Calculated properties

formula & system & method & remark & adsorption energy for molecular (undissociated) adsorption, negative if favorable [eV] \\
\hline
clean (100)-oriented TiN surface & tricarbonyl(trimethylenemethane)ruthenium adsorbed on a full inhibitor layer of 1,3-dimethylimidazol-2-ylidene (bound by IMe → C5H7N2* + ½ H2; 3.4 per nm²), less one molecule per cell,, simulation cell cross-section 1.78 nm² & optB88-vdW//r²SCAN+rVV10 & not checked against measurements & -0.89 \\